First-principles data

Calculations on Mg3AgZn in Pmmn, orthorhombic with DFT (r2SCAN) yield a minimum silver–zinc bond distance d_min of 2.56 Å, a minimum magnesium–zinc bond distance d_min of 2.69 Å and a minimum magnesium–silver bond distance d_min of 2.70 Å.
Calculations on Ba3P2 in P-3m1, trigonal with r2SCAN+rVV10 yield a minimum barium–phosphorus bond distance d_min of 3.20 Å.